Simulation summary

rMS-RPBEl run on Mg6SeSTe4 (Cm) finished: mean electron mass = 0.22 electron masses
DFT (PBEsol) run on Be₃HgTe₄ (P4̄3m) finished: mean electron mass = 0.14 electron masses
PBEsol+U run on CsRbMgMnF₆ (Pmmm) finished: mean electron mass = 0.44 electron masses
DFT (r2SCAN) run on ScIn₃Al₃N₇ (Cm) finished: mean electron mass = 0.24 electron masses
r²SCAN+D3(BJ)-ATM run on In₂S₃ (Pbam), two-dimensional crystal, 2 monolayers finished: mean electron mass = 0.27 electron masses
DFT (PBEsol) run on LuScCF₂ (C2/m) finished: mean electron mass = 0.55 electron masses
DFT (r2SCAN) run on KRb₂TiCl₆ (R3̄) (remark: doubtful) finished: mean electron mass = 5.09 electron masses
r²SCAN+D4 run on BSi₂P (I4̄2d) (remark: doubtful) finished: mean electron mass = 0.30 electron masses
AM05 run on ordered Cd₀.₄Zn₀.₆S₀.₈Se₀.₂ (I4̄m2) finished: mean electron mass = 0.14 electron masses
DFT (r2SCAN) run on rutile-type ZrO₂ (P4₂/mnm) (remark: doubtful) finished: mean electron mass = 0.82 electron masses
TM run on FeC₆Sn₂N₆ (P3̄) finished: mean electron mass = 1.86 electron masses
DFT (PBEsol) run on Hg₂Zn₃CdS₂Se₄ (P1) (remark: doubtful: it relaxed to a cell whose proportions differ from the given one's by over 8%) finished: mean electron mass = 0.04 electron masses